First-principles data

compound & symmetry & system & theory & remark & result \\
\hline
BaHSI & P63mc & neutral H vacancy, 32-atom cell & LMBJ & - & calculated occupied-unoccupied gap 3.225 eV \\
Tl2PtCl4Br2 & I4/mmm & Bi substituting for Pt, 1 in 4 & r²SCAN & doubtful: a missing or small moment may come from starting with too little spin, or none & calculated occupied-unoccupied gap 0.000 eV \\
alpha-strontium metasilicate & C2/c & In_Sr (site 2 of 2), on 1 of 6 sublattice sites & r²SCAN & - & calculated occupied-unoccupied gap 0.879 eV \\
Mn2CoAl & F-43m & Au_Al, on 1 of 8 sublattice sites & DFT-LDA & doubtful: the moment doesn't fit the electron count, so bands are partly filled on this k-mesh & calculated occupied-unoccupied gap 0.000 eV \\
Mg2SiO4 & Fd-3m & Pt substituting for Mg, 1 in 16 & PBEsol+SOC & - & calculated occupied-unoccupied gap 0.718 eV \\
Sn3Ge3Si2 & Pmm2 & Pb substituting for Sn (next to 4 Si), 1 in 12 & HSE & - & calculated occupied-unoccupied gap 0.148 eV \\
chalcopyrite zinc tin antimonide & - & Al_Sn, on 1 of 8 sublattice sites & DFT-LDA & - & calculated occupied-unoccupied gap 0.000 eV \\
CrPO4F & C2/c & N substituting for O (site 1 of 2), 1 in 16 & GW (G₀W₀@r²SCAN) & - & calculated occupied-unoccupied gap 1.073 eV \\
Y2InAlN4 & Pm & Pb substituting for Al, 1 in 4 & DD-r²SCANH & - & calculated occupied-unoccupied gap 0.805 eV; cell spin magnetic moment 1 Bohr magnetons; maximum site-projected spin moment 0.281 Bohr magnetons \\
La3Y6In9Bi2Te16 & P1 & middle pair & TM & - & calculated occupied-unoccupied gap 0.000 eV \\
WMoS2Se2 & P-6m2 & neutral O_i, cell size N_atoms = 36 & r²SCAN+D3(BJ)-ATM & doubtful: the cells may differ in a second way, such as a distortion that only some of them made, so their differences needn't come from the stated change & calculated occupied-unoccupied gap 0.120 eV \\
Mg2AgAlS4 & I-42m & Fe substituting for Mg, 1 in 16 & r²SCAN & - & calculated occupied-unoccupied gap 0.934 eV \\
AgIn2PSe2 & I-4m2 & - & GGA-PBEsol & - & calculated occupied-unoccupied gap 0.000 eV \\
TaNbO5 & C2 & N_O (site 2 of 6), doped with 5% nitrogen & SCAN0 & - & calculated occupied-unoccupied gap 2.934 eV; cell spin magnetic moment 1 Bohr magnetons; maximum site-projected spin moment 0.585 Bohr magnetons \\
Hg2NiTeO6 & R-3 & Al_Hg, on 1 of 8 sublattice sites & SOGGA & not the ground state; doubtful: the moment doesn't fit the electron count, so bands are partly filled on this k-mesh & calculated occupied-unoccupied gap 0.000 eV \\
layered hexagonal MgMoN2 & - & Sr_Mo, on 1 of 8 sublattice sites & HSE12s & - & calculated occupied-unoccupied gap 0.000 eV \\